HSE06 run on orthorhombic perovskite lanthanum indate finished: calculated direct gap Eg^dir = 4.31 eV